formula & system & theory & d$_{avg}$(Gd–O) [angstrom] & d$_{avg}$(Gd–B) [angstrom] & shortest intermolecular hydrogen–hydrogen contact distance [angstrom] & closest intermolecular C···H contact [angstrom] & closest intermolecular B···H contact [angstrom] \\
\hline
solid Gd(C2H12B2N)3(thf) (C2H12B2N has SMILES [BH3-][N+]([BH3-])(C)C) & molecular crystal, space group Pca21, 8 formula units per primitive cell, an ordered model of a disordered crystal & rev-vdW-DF2 & 2.460 & 2.803 & 1.91 & 2.72 & 2.89 \\